Computed values

Calculations on CsAgUS3 (Cmcm) with r2SCAN+rVV10 yield a U magnetic moment of 1.94 μ_B.
With r2SCAN+rVV10 shifted to the HSE06 gap, we obtain for C21H48N3NaZn (P1) a direct absorption onset at α = 1 μm⁻¹ of 4.06 eV, a computed absorption onset relative to the band gap of 0.05 eV, a direct absorption onset at α = 10 μm⁻¹ of 5.56 eV, a direct absorption coefficient at 589 nm of 0.00 per μm and a limiting efficiency of a 0.5-micrometre-thick solar cell based on the direct absorption spectrum of 0.0 %.
With r²SCAN, we obtain for Cu₆GeZn₈ (R3̄) an optical absorption per unit volume of a small spherical particle in water between 400 and 700 nm of 16 μm²/μm³ and an optical absorption per unit volume of a small spherical particle in water between 700 and 1350 nm of 3.5 μm²/μm³.
Calculations on Eu₂I₃SbSr (P4/mmm) with r2SCAN+rVV10 yield a magnitude of the Eu quadrupole coupling constant of 336 MHz, a highest ν_NQR(Eu) of 101 MHz, a Sb-site Vzz of 0.19 ×10²¹ V/m², a Sb-site field-gradient asymmetry parameter of 0.00, a magnitude of the Sb quadrupole coupling constant of 2.45 MHz and a highest ν_NQR(Sb) of 0.736 MHz.
With r²SCAN, we obtain for the 119Sn Mössbauer resonance in NSn₂Ti₄ (I4/mmm) a Sn isomer shift relative to CaSnO₃ or SnO₂ of 1.75 mm/s, a QS(Sn) of 0.15 mm/s, a Sn-site Vzz of -1.85 ×10²¹ V/m² and a Sn-site field-gradient asymmetry parameter of 0.00.
Calculations on Bi₂Na₃S₆Tm (C2/m) with HSE06 (remark: 4f levels left out) yield a computed band gap of 2.72 eV.
Calculations on PuSb₂ (Cmce) with r2SCAN+rVV10 yield a Pu 6d electron count per atom (filled states) of 2.5, a Pu 5f electron count per atom (filled states) of 5.3, a barycentre of the filled part of the Pu 5f band referenced to the Fermi energy of -1.06 eV, a Sb 5s electron count per atom (filled states) of 1.5, a barycentre of the filled part of the Sb 5s band referenced to the Fermi energy of -9.08 eV and a Sb 5p electron count per atom (filled states) of 3.2.
With r2SCAN+rVV10, we obtain for CaNi (P6₃/mmc) a hyperbolic spectral bandwidth Δ(ħω) of 0.00 eV and a mean interband ε″ (800–2500 nm) of 21.
With r²SCAN, we obtain for IrNiRuTi (Pmmm) a worst-axis resistivity scaling figure of merit ρ0 × λ of 9.62 ×10⁻¹⁶ Ω m².
Calculations on Ga₆Ho (P4/nbm) with r²SCAN yield a mean atoms-in-molecules (AIM) charge on Ho of 1.51 e and a mean atoms-in-molecules (AIM) charge on Ga of -0.25 e.
With r2SCAN+rVV10, we obtain for MnNb₂S₆ (C2/m) an effective electron mass in the b direction of 0.10 m_e, an electron effective mass at 11° from c* of 0.57 m_e and an effective mass mn* for electrons 11° away from the a axis of 2.5 m_e.
Calculations on AlO₆PaSr₂ (P2₁/c) with r2SCAN shifted to the HSE06 gap yield a refractive index in the long-wavelength limit of 1.91, an optical dielectric constant of 3.64, an optical constant n at 589 nm of 1.94, a birefringence Δn at long wavelengths of 0.012, a birefringence at 589 nm of 0.013 and an Abbe value of 48.
Calculations on Ag₃Ga₂La₃ (Cmcm) with r²SCAN yield a La 5d partial density of states at the Fermi level per eV per La atom of 1.23, a La 4f partial density of states at the Fermi level per eV per La atom of 0.15, an Ag 4d partial density of states at the Fermi level per eV per Ag atom of 0.094, a Ga 4s partial density of states at the Fermi level per eV per Ga atom of 0.045 and a Ga 4p partial density of states at the Fermi level per eV per Ga atom of 1.24.
With r²SCAN, we obtain for B₂Ir₃Tb (P6/mmm) an elastic tensor component C11 of 479 GPa, an elastic tensor component C12 of 130 GPa, an elastic tensor component C13 of 207 GPa, an elastic tensor component C33 of 346 GPa and an elastic tensor component C44 of 137 GPa.
With r2SCAN+rVV10, we obtain for Cl₈Hg₂Pu (P1̄) a Pu magnetic moment of 3.86 μ_B.
Calculations on Br₄GeK₂ (Fdd2) with r2SCAN+rVV10 shifted to the HSE06 gap yield a refractive index in the long-wavelength limit of 1.88, an optical dielectric constant of 3.53, an optical constant n at 589 nm of 1.95, a birefringence Δn at long wavelengths of 0.069, a birefringence at 589 nm of 0.083 and an Abbe value of 18.